Computed values

[r²SCAN+rVV10] orthorhombic OsAg3Cl8 (space group C222): calculated E_gap = 0.06 eV
[r²SCAN+rVV10] monoclinic BiSc6Sb5 (space group C2/m): Sb 5s PDOS per atom integrated over occupied states = 1.6, barycentre of the filled part of the Sb 5s band referenced to the Fermi energy = -9.40 eV, Sb 5p PDOS per atom integrated over occupied states = 4.0, barycentre of the filled part of the Sb 5p band referenced to the Fermi energy = -2.56 eV